Computed values

BLYP predicts that trigonal Pt<sub>3</sub>Pd<sub>2</sub>Zn<sub>4</sub> in P-3m1, trigonal (remark: doubtful: it includes the strain energy of another functional's geometry) has a formation enthalpy of -0.45 eV atom⁻¹.
MACE-MPA-0 (machine-learned potential) gives FeCo3Ni3 in R3m a formation enthalpy of 0.02 eV atom⁻¹.
optB86b-vdW gives hexagonal Fe<sub>3</sub>GaSi<sub>2</sub> in P6/mmm, hexagonal a formation enthalpy of -0.32 eV atom⁻¹.
SevenNet-0 (machine-learned potential) predicts that monoclinic Hf<sub>6</sub>C<sub>5</sub>O in C2/m, monoclinic has a formation enthalpy of -1.32 eV atom⁻¹.
optB86b-vdW predicts that tetragonal AuCu<sub>2</sub> in I4<sub>1</sub>/amd, tetragonal (remark: doubtful: it includes the strain energy of another functional's geometry) has a formation enthalpy of -0.04 eV atom⁻¹.
MACE-MPA-0 (machine-learned potential) predicts that rhombohedral Sc<sub>4</sub>Ti<sub>2</sub>Zn<sub>7</sub> in R3m, rhombohedral has a formation enthalpy of -0.19 eV atom⁻¹.
r²SCAN+SOC gives rhombohedral Ba<sub>2</sub>AgSi in R3m, rhombohedral (remark: doubtful: it includes the strain energy of another functional's geometry) a formation enthalpy of -0.36 eV atom⁻¹.
PBEsol predicts that tetragonal V<sub>4</sub>CoNi<sub>4</sub> in I4/mmm, tetragonal has a formation enthalpy of -0.14 eV atom⁻¹.